Relaxed structures from a DFT study of Rh(PF3) adsorbed on Rh(100)

They can include metastable forms and reference structures, such as a clean host or a free molecule. Learned potentials proposed many of the starting structures, and made any amorphous part.

A slab (F3PRh81), relaxed in rev-vdW-DF2 with the first 48 atoms held:
85
Lattice="10.7803 0 0 0 10.7803 0 0 0 25" pbc="T T F"
Rh 0 0 6
Rh 2.695 0 6
Rh 5.39 0 6
Rh 8.085 0 6
Rh 0 2.695 6
Rh 2.695 2.695 6
Rh 5.39 2.695 6
Rh 8.085 2.695 6
Rh 0 5.39 6
Rh 2.695 5.39 6
Rh 5.39 5.39 6
Rh 8.085 5.39 6
Rh 0 8.085 6
Rh 2.695 8.085 6
Rh 5.39 8.085 6
Rh 8.085 8.085 6
Rh 1.347 1.347 7.906
Rh 4.043 1.347 7.906
Rh 6.738 1.347 7.906
Rh 9.433 1.347 7.906
Rh 1.347 4.043 7.906
Rh 4.043 4.043 7.906
Rh 6.738 4.043 7.906
Rh 9.433 4.043 7.906
Rh 1.347 6.738 7.906
Rh 4.043 6.738 7.906
Rh 6.738 6.738 7.906
Rh 9.433 6.738 7.906
Rh 1.347 9.433 7.906
Rh 4.043 9.433 7.906
Rh 6.738 9.433 7.906
Rh 9.433 9.433 7.906
Rh 0 0 9.811
Rh 2.695 0 9.811
Rh 5.39 0 9.811
Rh 8.085 0 9.811
Rh 0 2.695 9.811
Rh 2.695 2.695 9.811
Rh 5.39 2.695 9.811
Rh 8.085 2.695 9.811
Rh 0 5.39 9.811
Rh 2.695 5.39 9.811
Rh 5.39 5.39 9.811
Rh 8.085 5.39 9.811
Rh 0 8.085 9.811
Rh 2.695 8.085 9.811
Rh 5.39 8.085 9.811
Rh 8.085 8.085 9.811
Rh 1.343 1.348 11.74
Rh 6.73 1.343 11.729
Rh 9.438 1.348 11.743
Rh 4.032 1.355 11.738
Rh 1.34 4.039 11.741
Rh 4.043 4.044 11.733
Rh 6.732 4.043 11.736
Rh 9.428 4.048 11.742
Rh 1.353 6.737 11.729
Rh 4.047 6.742 11.718
Rh 6.741 6.735 11.727
Rh 9.44 6.73 11.735
Rh 1.348 9.434 11.73
Rh 4.043 9.436 11.724
Rh 6.738 9.434 11.724
Rh 9.433 9.429 11.725
Rh 5.383 5.4 13.548
Rh 2.706 8.081 13.548
Rh 2.699 2.679 13.595
Rh 5.374 2.692 13.556
Rh 8.069 2.675 13.593
Rh -0.001 5.416 13.606
Rh 2.716 5.41 13.612
Rh 8.078 5.408 13.556
Rh 5.395 8.088 13.552
Rh 8.082 8.086 13.552
Rh 10.777 8.082 13.55
Rh 0 10.752 13.553
Rh 2.701 10.776 13.554
Rh 5.385 10.777 13.554
Rh 8.07 10.758 13.555
Rh 10.723 2.646 13.712
Rh 1.408 4.08 15.259
P 9.398 2.621 15.559
F 8.937 1.316 16.341
F 8.543 3.719 16.349
F 10.667 2.876 16.657

A slab (F3PRh81), relaxed in rev-vdW-DF2 with the first 48 atoms held:
85
Lattice="10.7803 0 0 0 10.7803 0 0 0 25" pbc="T T F"
Rh 0 0 6
Rh 2.695 0 6
Rh 5.39 0 6
Rh 8.085 0 6
Rh 0 2.695 6
Rh 2.695 2.695 6
Rh 5.39 2.695 6
Rh 8.085 2.695 6
Rh 0 5.39 6
Rh 2.695 5.39 6
Rh 5.39 5.39 6
Rh 8.085 5.39 6
Rh 0 8.085 6
Rh 2.695 8.085 6
Rh 5.39 8.085 6
Rh 8.085 8.085 6
Rh 1.347 1.347 7.906
Rh 4.043 1.347 7.906
Rh 6.738 1.347 7.906
Rh 9.433 1.347 7.906
Rh 1.347 4.043 7.906
Rh 4.043 4.043 7.906
Rh 6.738 4.043 7.906
Rh 9.433 4.043 7.906
Rh 1.347 6.738 7.906
Rh 4.043 6.738 7.906
Rh 6.738 6.738 7.906
Rh 9.433 6.738 7.906
Rh 1.347 9.433 7.906
Rh 4.043 9.433 7.906
Rh 6.738 9.433 7.906
Rh 9.433 9.433 7.906
Rh 0 0 9.811
Rh 2.695 0 9.811
Rh 5.39 0 9.811
Rh 8.085 0 9.811
Rh 0 2.695 9.811
Rh 2.695 2.695 9.811
Rh 5.39 2.695 9.811
Rh 8.085 2.695 9.811
Rh 0 5.39 9.811
Rh 2.695 5.39 9.811
Rh 5.39 5.39 9.811
Rh 8.085 5.39 9.811
Rh 0 8.085 9.811
Rh 2.695 8.085 9.811
Rh 5.39 8.085 9.811
Rh 8.085 8.085 9.811
Rh 1.352 1.344 11.733
Rh 6.732 1.343 11.736
Rh 9.432 1.348 11.729
Rh 4.039 1.351 11.736
Rh 1.347 4.043 11.729
Rh 4.044 4.046 11.734
Rh 6.738 4.037 11.73
Rh 9.433 4.043 11.727
Rh 1.352 6.744 11.736
Rh 4.045 6.739 11.74
Rh 6.752 6.723 11.711
Rh 9.439 6.737 11.73
Rh 1.344 9.436 11.736
Rh 4.046 9.429 11.749
Rh 6.736 9.431 11.74
Rh 9.43 9.431 11.734
Rh 2.661 0.034 13.601
Rh 5.412 0.02 13.595
Rh 8.089 0.003 13.555
Rh 10.77 0.009 13.554
Rh 2.686 2.706 13.554
Rh 5.394 2.698 13.556
Rh 8.088 2.695 13.557
Rh 10.776 2.699 13.557
Rh 0 5.387 13.557
Rh 2.692 5.386 13.555
Rh 5.402 5.395 13.552
Rh 8.087 5.388 13.554
Rh 2.675 8.063 13.595
Rh 5.406 8.069 13.591
Rh 8.081 8.073 13.552
Rh 10.777 8.081 13.556
Rh 4.022 9.454 15.306
P 2.87 10.612 16.731
F 2.987 1.408 16.786
F 1.294 10.5 16.789
F 3.144 10.341 18.269

A slab (F3PRh81), relaxed in rev-vdW-DF2 with the first 48 atoms held:
85
Lattice="10.7803 0 0 0 10.7803 0 0 0 25" pbc="T T F"
Rh 0 0 6
Rh 2.695 0 6
Rh 5.39 0 6
Rh 8.085 0 6
Rh 0 2.695 6
Rh 2.695 2.695 6
Rh 5.39 2.695 6
Rh 8.085 2.695 6
Rh 0 5.39 6
Rh 2.695 5.39 6
Rh 5.39 5.39 6
Rh 8.085 5.39 6
Rh 0 8.085 6
Rh 2.695 8.085 6
Rh 5.39 8.085 6
Rh 8.085 8.085 6
Rh 1.347 1.347 7.906
Rh 4.043 1.347 7.906
Rh 6.738 1.347 7.906
Rh 9.433 1.347 7.906
Rh 1.347 4.043 7.906
Rh 4.043 4.043 7.906
Rh 6.738 4.043 7.906
Rh 9.433 4.043 7.906
Rh 1.347 6.738 7.906
Rh 4.043 6.738 7.906
Rh 6.738 6.738 7.906
Rh 9.433 6.738 7.906
Rh 1.347 9.433 7.906
Rh 4.043 9.433 7.906
Rh 6.738 9.433 7.906
Rh 9.433 9.433 7.906
Rh 0 0 9.811
Rh 2.695 0 9.811
Rh 5.39 0 9.811
Rh 8.085 0 9.811
Rh 0 2.695 9.811
Rh 2.695 2.695 9.811
Rh 5.39 2.695 9.811
Rh 8.085 2.695 9.811
Rh 0 5.39 9.811
Rh 2.695 5.39 9.811
Rh 5.39 5.39 9.811
Rh 8.085 5.39 9.811
Rh 0 8.085 9.811
Rh 2.695 8.085 9.811
Rh 5.39 8.085 9.811
Rh 8.085 8.085 9.811
Rh 4.041 1.349 11.747
Rh 6.726 1.341 11.736
Rh 9.429 1.348 11.724
Rh 1.347 4.046 11.724
Rh 4.045 4.041 11.726
Rh 6.739 4.039 11.723
Rh 9.433 4.042 11.722
Rh 1.355 6.749 11.736
Rh 4.043 6.739 11.726
Rh 6.74 6.736 11.722
Rh 9.437 6.736 11.723
Rh 1.346 9.434 11.747
Rh 6.737 9.433 11.726
Rh 9.435 9.431 11.726
Rh 1.353 1.342 11.75
Rh 4.024 9.451 11.758
Rh 8.075 0.003 13.548
Rh 10.761 2.714 13.549
Rh 2.692 5.4 13.548
Rh 5.399 5.385 13.545
Rh 8.091 8.076 13.545
Rh 5.401 0.006 13.608
Rh 10.735 -0.001 13.551
Rh 2.696 2.74 13.551
Rh 5.402 2.7 13.558
Rh 8.083 2.696 13.552
Rh 8.09 5.385 13.552
Rh 10.779 5.392 13.552
Rh 5.433 8.042 13.579
Rh 2.688 8.074 13.608
Rh 10.775 8.073 13.558
Rh 2.624 0.07 13.796
Rh 4.144 9.33 15.264
P 2.04 0.681 15.78
F 0.947 1.756 16.205
F 3.188 1.225 16.736
F 1.525 10.314 16.753

A slab (F3PRh81), relaxed in rev-vdW-DF2 with the first 48 atoms held:
85
Lattice="10.7803 0 0 0 10.7803 0 0 0 25" pbc="T T F"
Rh 0 0 6
Rh 2.695 0 6
Rh 5.39 0 6
Rh 8.085 0 6
Rh 0 2.695 6
Rh 2.695 2.695 6
Rh 5.39 2.695 6
Rh 8.085 2.695 6
Rh 0 5.39 6
Rh 2.695 5.39 6
Rh 5.39 5.39 6
Rh 8.085 5.39 6
Rh 0 8.085 6
Rh 2.695 8.085 6
Rh 5.39 8.085 6
Rh 8.085 8.085 6
Rh 1.347 1.347 7.906
Rh 4.043 1.347 7.906
Rh 6.738 1.347 7.906
Rh 9.433 1.347 7.906
Rh 1.347 4.043 7.906
Rh 4.043 4.043 7.906
Rh 6.738 4.043 7.906
Rh 9.433 4.043 7.906
Rh 1.347 6.738 7.906
Rh 4.043 6.738 7.906
Rh 6.738 6.738 7.906
Rh 9.433 6.738 7.906
Rh 1.347 9.433 7.906
Rh 4.043 9.433 7.906
Rh 6.738 9.433 7.906
Rh 9.433 9.433 7.906
Rh 0 0 9.811
Rh 2.695 0 9.811
Rh 5.39 0 9.811
Rh 8.085 0 9.811
Rh 0 2.695 9.811
Rh 2.695 2.695 9.811
Rh 5.39 2.695 9.811
Rh 8.085 2.695 9.811
Rh 0 5.39 9.811
Rh 2.695 5.39 9.811
Rh 5.39 5.39 9.811
Rh 8.085 5.39 9.811
Rh 0 8.085 9.811
Rh 2.695 8.085 9.811
Rh 5.39 8.085 9.811
Rh 8.085 8.085 9.811
Rh 4.046 1.344 11.749
Rh 6.736 1.346 11.74
Rh 9.43 1.346 11.734
Rh 1.344 1.351 11.736
Rh 1.352 4.039 11.733
Rh 4.04 4.046 11.736
Rh 6.731 4.038 11.736
Rh 9.432 4.043 11.729
Rh 1.347 6.738 11.729
Rh 4.044 6.741 11.734
Rh 6.738 6.732 11.73
Rh 9.433 6.738 11.727
Rh 1.352 9.439 11.736
Rh 4.045 9.434 11.74
Rh 6.752 9.418 11.711
Rh 9.439 9.432 11.73
Rh 2.661 2.729 13.601
Rh 5.412 2.715 13.595
Rh 8.089 2.698 13.555
Rh 10.769 2.704 13.554
Rh 2.686 5.401 13.554
Rh 5.394 5.393 13.556
Rh 8.088 5.391 13.557
Rh 10.776 5.394 13.557
Rh 0 8.082 13.557
Rh 2.692 8.082 13.555
Rh 5.402 8.09 13.552
Rh 8.087 8.083 13.554
Rh 2.675 10.759 13.595
Rh 5.406 10.764 13.592
Rh 8.081 10.769 13.552
Rh 10.777 10.776 13.556
Rh 4.024 1.37 15.306
P 2.882 2.538 16.732
F 1.306 2.434 16.796
F 3.006 4.114 16.78
F 3.161 2.272 18.269

A slab (F3PRh81), relaxed in rev-vdW-DF2 with the first 48 atoms held:
85
Lattice="10.7803 0 0 0 10.7803 0 0 0 25" pbc="T T F"
Rh 0 0 6
Rh 2.695 0 6
Rh 5.39 0 6
Rh 8.085 0 6
Rh 0 2.695 6
Rh 2.695 2.695 6
Rh 5.39 2.695 6
Rh 8.085 2.695 6
Rh 0 5.39 6
Rh 2.695 5.39 6
Rh 5.39 5.39 6
Rh 8.085 5.39 6
Rh 0 8.085 6
Rh 2.695 8.085 6
Rh 5.39 8.085 6
Rh 8.085 8.085 6
Rh 1.347 1.347 7.906
Rh 4.043 1.347 7.906
Rh 6.738 1.347 7.906
Rh 9.433 1.347 7.906
Rh 1.347 4.043 7.906
Rh 4.043 4.043 7.906
Rh 6.738 4.043 7.906
Rh 9.433 4.043 7.906
Rh 1.347 6.738 7.906
Rh 4.043 6.738 7.906
Rh 6.738 6.738 7.906
Rh 9.433 6.738 7.906
Rh 1.347 9.433 7.906
Rh 4.043 9.433 7.906
Rh 6.738 9.433 7.906
Rh 9.433 9.433 7.906
Rh 0 0 9.811
Rh 2.695 0 9.811
Rh 5.39 0 9.811
Rh 8.085 0 9.811
Rh 0 2.695 9.811
Rh 2.695 2.695 9.811
Rh 5.39 2.695 9.811
Rh 8.085 2.695 9.811
Rh 0 5.39 9.811
Rh 2.695 5.39 9.811
Rh 5.39 5.39 9.811
Rh 8.085 5.39 9.811
Rh 0 8.085 9.811
Rh 2.695 8.085 9.811
Rh 5.39 8.085 9.811
Rh 8.085 8.085 9.811
Rh 4.043 1.342 11.73
Rh 6.738 1.347 11.727
Rh 9.432 1.348 11.728
Rh 1.349 1.351 11.732
Rh 1.348 4.044 11.739
Rh 4.056 4.029 11.711
Rh 6.744 4.042 11.729
Rh 9.437 4.049 11.736
Rh 1.349 6.736 11.748
Rh 4.041 6.737 11.739
Rh 6.734 6.736 11.732
Rh 9.429 6.741 11.734
Rh 1.344 9.436 11.734
Rh 4.037 9.428 11.736
Rh 6.737 9.434 11.728
Rh 9.437 9.428 11.735
Rh 2.698 0.003 13.555
Rh 5.393 0 13.556
Rh 8.082 0.003 13.555
Rh 10.774 0.01 13.552
Rh 2.706 2.7 13.551
Rh 5.392 2.694 13.553
Rh 8.085 2.692 13.556
Rh 10.777 2.69 13.555
Rh 2.711 5.375 13.588
Rh 5.385 5.379 13.551
Rh 8.082 5.387 13.555
Rh 10.758 5.367 13.599
Rh 2.717 8.107 13.598
Rh 5.395 8.088 13.555
Rh 8.075 8.091 13.552
Rh 10.755 8.112 13.597
Rh 1.339 6.742 15.305
F 9.94 8.841 16.662
P 0.284 7.754 16.903
F 10.262 6.858 17.929
F 1.143 8.579 17.942

A slab (F3PRh81), relaxed in rev-vdW-DF2 with the first 48 atoms held:
85
Lattice="10.7803 0 0 0 10.7803 0 0 0 25" pbc="T T F"
Rh 0 0 6
Rh 2.695 0 6
Rh 5.39 0 6
Rh 8.085 0 6
Rh 0 2.695 6
Rh 2.695 2.695 6
Rh 5.39 2.695 6
Rh 8.085 2.695 6
Rh 0 5.39 6
Rh 2.695 5.39 6
Rh 5.39 5.39 6
Rh 8.085 5.39 6
Rh 0 8.085 6
Rh 2.695 8.085 6
Rh 5.39 8.085 6
Rh 8.085 8.085 6
Rh 1.347 1.347 7.906
Rh 4.043 1.347 7.906
Rh 6.738 1.347 7.906
Rh 9.433 1.347 7.906
Rh 1.347 4.043 7.906
Rh 4.043 4.043 7.906
Rh 6.738 4.043 7.906
Rh 9.433 4.043 7.906
Rh 1.347 6.738 7.906
Rh 4.043 6.738 7.906
Rh 6.738 6.738 7.906
Rh 9.433 6.738 7.906
Rh 1.347 9.433 7.906
Rh 4.043 9.433 7.906
Rh 6.738 9.433 7.906
Rh 9.433 9.433 7.906
Rh 0 0 9.811
Rh 2.695 0 9.811
Rh 5.39 0 9.811
Rh 8.085 0 9.811
Rh 0 2.695 9.811
Rh 2.695 2.695 9.811
Rh 5.39 2.695 9.811
Rh 8.085 2.695 9.811
Rh 0 5.39 9.811
Rh 2.695 5.39 9.811
Rh 5.39 5.39 9.811
Rh 8.085 5.39 9.811
Rh 0 8.085 9.811
Rh 2.695 8.085 9.811
Rh 5.39 8.085 9.811
Rh 8.085 8.085 9.811
Rh 1.348 1.347 11.726
Rh 6.739 1.345 11.747
Rh 9.431 1.349 11.726
Rh 1.345 4.045 11.721
Rh 4.043 4.042 11.726
Rh 6.731 4.031 11.737
Rh 9.429 4.044 11.723
Rh 1.346 6.742 11.722
Rh 4.041 6.74 11.726
Rh 6.738 6.734 11.724
Rh 9.432 6.739 11.723
Rh 1.36 9.44 11.737
Rh 4.045 9.431 11.747
Rh 9.437 9.433 11.724
Rh 4.062 1.329 11.758
Rh 6.732 9.438 11.751
Rh 10.775 2.704 13.545
Rh 2.686 5.395 13.545
Rh 5.393 5.38 13.549
Rh 0.01 10.777 13.548
Rh 8.131 0.001 13.551
Rh 2.652 2.738 13.578
Rh 5.396 2.706 13.608
Rh 8.091 2.707 13.558
Rh 8.086 5.388 13.552
Rh 10.776 5.395 13.553
Rh 5.389 8.04 13.551
Rh 0.003 8.084 13.552
Rh 2.683 8.079 13.558
Rh 8.105 8.066 13.55
Rh 2.684 10.774 13.607
Rh 5.462 10.708 13.799
Rh 3.942 1.448 15.261
P 6.063 10.108 15.781
F 7.148 9.019 16.192
F 6.603 0.47 16.745
F 4.92 9.577 16.75
